1. Sc$_{4}$InSnC$_{2}$ (P-6m2, No. 187): r2SCAN scandium 3d density of states at the Fermi energy per eV per scandium atom 0.20, indium 5s density of states at the Fermi energy per eV per indium atom 0.053, indium 5p density of states at the Fermi energy per eV per indium atom 0.25, tin 5s density of states at the Fermi energy per eV per tin atom 0.029, tin 5p density of states at the Fermi energy per eV per tin atom 0.25, carbon 2p density of states at the Fermi energy per eV per carbon atom 0.012
2. MnPtCu4 (C2/m): r2SCAN manganese 3d density of states at the Fermi energy per eV per manganese atom 0.31, platinum 5d density of states at the Fermi energy per eV per platinum atom 0.26, copper 3d density of states at the Fermi energy per eV per copper atom 0.10
3. TaW5Mo6 (Immm): r2SCAN tantalum 5d density of states at the Fermi energy per eV per tantalum atom 0.24, tungsten 5d density of states at the Fermi energy per eV per tungsten atom 0.27, molybdenum 4d density of states at the Fermi energy per eV per molybdenum atom 0.48
4. ScTeSe (Cmcm, No. 63): r2SCAN+rVV10 scandium 3d density of states at the Fermi energy per eV per scandium atom 0.31, tellurium 5s density of states at the Fermi energy per eV per tellurium atom 0.023, tellurium 5p density of states at the Fermi energy per eV per tellurium atom 0.21, selenium 4p density of states at the Fermi energy per eV per selenium atom 0.027
5. MnNiRh$_{3}$ (Pnma, No. 62): r2SCAN manganese 3d density of states at the Fermi energy per eV per manganese atom 0.52, nickel 3d density of states at the Fermi energy per eV per nickel atom 0.89, rhodium 4d density of states at the Fermi energy per eV per rhodium atom 1.18
6. PuPtH6 (R-3m): r2SCAN plutonium 6d density of states at the Fermi energy per eV per plutonium atom 0.13, plutonium 5f density of states at the Fermi energy per eV per plutonium atom 1.59, platinum 5d density of states at the Fermi energy per eV per platinum atom 0.077, hydrogen 1s density of states at the Fermi energy per eV per hydrogen atom 0.015
7. Ca$_{3}$Ga$_{2}$Si$_{3}$ (Cmcm, No. 63): r2SCAN calcium 3d density of states at the Fermi energy per eV per calcium atom 0.42, gallium 4s density of states at the Fermi energy per eV per gallium atom 0.052, gallium 4p density of states at the Fermi energy per eV per gallium atom 0.33, silicon 3p density of states at the Fermi energy per eV per silicon atom 0.33
8. Ni$_{6}$GaSi (P4/mmm, No. 123): r2SCAN nickel 3d density of states at the Fermi energy per eV per nickel atom 0.78, gallium 4s density of states at the Fermi energy per eV per gallium atom 0.068, gallium 4p density of states at the Fermi energy per eV per gallium atom 0.061, silicon 3p density of states at the Fermi energy per eV per silicon atom 0.089
9. Zr2Ta3Fe (P63/mmc): r2SCAN zirconium 4d density of states at the Fermi energy per eV per zirconium atom 0.54, tantalum 5d density of states at the Fermi energy per eV per tantalum atom 0.72, iron 3d density of states at the Fermi energy per eV per iron atom 0.44
10. BaBi$_{3}$Sb (P-1, No. 2): r2SCAN+rVV10 barium 5d density of states at the Fermi energy per eV per barium atom 0.22, bismuth 6s density of states at the Fermi energy per eV per bismuth atom 0.031, bismuth 6p density of states at the Fermi energy per eV per bismuth atom 0.37, antimony 5s density of states at the Fermi energy per eV per antimony atom 0.027, antimony 5p density of states at the Fermi energy per eV per antimony atom 0.33
11. LaCo$_{2}$B$_{2}$C (I4/mmm, No. 139): r2SCAN lanthanum 5d density of states at the Fermi energy per eV per lanthanum atom 0.18, lanthanum 4f density of states at the Fermi energy per eV per lanthanum atom 0.027, cobalt 3d density of states at the Fermi energy per eV per cobalt atom 0.79, boron 2p density of states at the Fermi energy per eV per boron atom 0.069, carbon 2p density of states at the Fermi energy per eV per carbon atom 0.076
12. SrNi$_{6}$As$_{2}$ (P4/mmm, No. 123): r2SCAN strontium 4d density of states at the Fermi energy per eV per strontium atom 0.22, nickel 3d density of states at the Fermi energy per eV per nickel atom 0.87, arsenic 4s density of states at the Fermi energy per eV per arsenic atom 0.031, arsenic 4p density of states at the Fermi energy per eV per arsenic atom 0.44
13. ZrPTe (Immm): r2SCAN zirconium 4d density of states at the Fermi energy per eV per zirconium atom 0.085, phosphorus 3p density of states at the Fermi energy per eV per phosphorus atom 0.049, tellurium 5s density of states at the Fermi energy per eV per tellurium atom 0.001, tellurium 5p density of states at the Fermi energy per eV per tellurium atom 0.087
14. BaPtAl$_{4}$ (Pmma, No. 51): r2SCAN barium 5d density of states at the Fermi energy per eV per barium atom 0.28, platinum 5d density of states at the Fermi energy per eV per platinum atom 0.11, aluminum 3p density of states at the Fermi energy per eV per aluminum atom 0.16
15. YZn$_{4}$ (I4/mmm, No. 139): r2SCAN yttrium 4d density of states at the Fermi energy per eV per yttrium atom 0.56, zinc 3d density of states at the Fermi energy per eV per zinc atom 0.006
16. NiSiAsP$_{2}$ (Cm, No. 8): r2SCAN nickel 3d density of states at the Fermi energy per eV per nickel atom 0.53, silicon 3p density of states at the Fermi energy per eV per silicon atom 0.11, arsenic 4s density of states at the Fermi energy per eV per arsenic atom 0.074, arsenic 4p density of states at the Fermi energy per eV per arsenic atom 0.21, phosphorus 3p density of states at the Fermi energy per eV per phosphorus atom 0.16
17. Sc$_{4}$Au$_{2}$O (I4/mmm, No. 139): r2SCAN scandium 3d density of states at the Fermi energy per eV per scandium atom 1.31, gold 5d density of states at the Fermi energy per eV per gold atom 0.079, oxygen 2p density of states at the Fermi energy per eV per oxygen atom 0.024
18. Ba$_{2}$Au$_{3}$GaSb$_{4}$ (P-4m2, No. 115): r2SCAN+rVV10 barium 5d density of states at the Fermi energy per eV per barium atom 0.16, gold 5d density of states at the Fermi energy per eV per gold atom 0.10, gallium 4s density of states at the Fermi energy per eV per gallium atom 0.12, gallium 4p density of states at the Fermi energy per eV per gallium atom 0.15, antimony 5s density of states at the Fermi energy per eV per antimony atom 0.034, antimony 5p density of states at the Fermi energy per eV per antimony atom 0.36
19. FeAu$_{2}$ (I4/mmm, No. 139): r2SCAN iron 3d density of states at the Fermi energy per eV per iron atom 0.93, gold 5d density of states at the Fermi energy per eV per gold atom 0.13
20. LaNiZn$_{11}$ (C2/m, No. 12): r2SCAN lanthanum 5d density of states at the Fermi energy per eV per lanthanum atom 0.94, lanthanum 4f density of states at the Fermi energy per eV per lanthanum atom 0.086, nickel 3d density of states at the Fermi energy per eV per nickel atom 0.76, zinc 3d density of states at the Fermi energy per eV per zinc atom 0.008
21. Ba2Pd7Al12 (P-6): r2SCAN barium 5d density of states at the Fermi energy per eV per barium atom 0.50, palladium 4d density of states at the Fermi energy per eV per palladium atom 0.19, aluminum 3p density of states at the Fermi energy per eV per aluminum atom 0.47
22. Mg$_{4}$NiIn (Immm, No. 71): r2SCAN nickel 3d density of states at the Fermi energy per eV per nickel atom 0.28, indium 5s density of states at the Fermi energy per eV per indium atom 0.066, indium 5p density of states at the Fermi energy per eV per indium atom 0.55
23. ZrPoS (P3m1): r2SCAN+rVV10 zirconium 4d density of states at the Fermi energy per eV per zirconium atom 0.52, polonium 6p density of states at the Fermi energy per eV per polonium atom 0.085, sulfur 3p density of states at the Fermi energy per eV per sulfur atom 0.12
24. TcBe$_{22}$ (Fd-3m, No. 227): r2SCAN technetium 4d density of states at the Fermi energy per eV per technetium atom 0.50
25. Mg$_{3}$Ag$_{2}$ (I4/mmm, No. 139): r2SCAN silver 4d density of states at the Fermi energy per eV per silver atom 0.022
26. La$_{6}$Sb$_{2}$PTe$_{3}$ (C2/m, No. 12): r2SCAN+rVV10 tellurium 5p density of states at the Fermi energy per eV per tellurium atom 0.064
27. Ni$_{7}$IrPt$_{4}$ (P-3m1, No. 164): r2SCAN nickel 3d density of states at the Fermi energy per eV per nickel atom 0.85, iridium 5d density of states at the Fermi energy per eV per iridium atom 0.55, platinum 5d density of states at the Fermi energy per eV per platinum atom 0.41
28. Zr5Sn3Sb (P63/mcm): r2SCAN zirconium 4d density of states at the Fermi energy per eV per zirconium atom 0.60, tin 5s density of states at the Fermi energy per eV per tin atom 0.004, tin 5p density of states at the Fermi energy per eV per tin atom 0.082, antimony 5s density of states at the Fermi energy per eV per antimony atom 0.009, antimony 5p density of states at the Fermi energy per eV per antimony atom 0.15
29. TaNb5C6 (C2/m): r2SCAN tantalum 5d density of states at the Fermi energy per eV per tantalum atom 0.36, niobium 4d density of states at the Fermi energy per eV per niobium atom 0.50, carbon 2p density of states at the Fermi energy per eV per carbon atom 0.15
30. YbFe$_{5}$P$_{3}$ (Pnma, No. 62): r2SCAN ytterbium 5d density of states at the Fermi energy per eV per ytterbium atom 0.20, ytterbium 4f density of states at the Fermi energy per eV per ytterbium atom 0.74, iron 3d density of states at the Fermi energy per eV per iron atom 0.58, phosphorus 3p density of states at the Fermi energy per eV per phosphorus atom 0.14
31. Rh$_{2}$PdAl$_{8}$ (P-1, No. 2): r2SCAN rhodium 4d density of states at the Fermi energy per eV per rhodium atom 0.20, palladium 4d density of states at the Fermi energy per eV per palladium atom 0.14, aluminum 3p density of states at the Fermi energy per eV per aluminum atom 0.26
32. Y$_{6}$BiAs$_{2}$Te$_{3}$ (C2/m, No. 12): r2SCAN+rVV10 yttrium 4d density of states at the Fermi energy per eV per yttrium atom 0.56, bismuth 6s density of states at the Fermi energy per eV per bismuth atom 0.005, bismuth 6p density of states at the Fermi energy per eV per bismuth atom 0.097, arsenic 4s density of states at the Fermi energy per eV per arsenic atom 0.003, arsenic 4p density of states at the Fermi energy per eV per arsenic atom 0.042, tellurium 5s density of states at the Fermi energy per eV per tellurium atom 0.003